r2SCAN run on Ruddlesden-Popper Ba2PbO4 in I4/mmm, (001) surface finished: surface energy σ = 0.63 J m-2